Calculated properties

formula  case  functional  remark  initial-state In 1s binding-energy shift (relative to its element's mean in the defect-free film) [eV]  initial-state In 1s binding-energy shift (relative to the same atom without the defect) [eV]
amorphous phase of InGaZnO4 (270 K/ps quench)  In atom (bonded to 5 O; 3.90 Å from the defect) at an O vacancy holding two H (charge 0; as two H on metals; the missing O was bonded to 3 Zn; nearest metals Zn at 1.6 Å, Zn at 2.1 Å, Zn at 2.3 Å, Zn at 3.1 Å and In at 3.7 Å)  r²SCAN  not checked against measurements; a learned potential made the glass; with the core hole its sign may differ  0.20  -0.07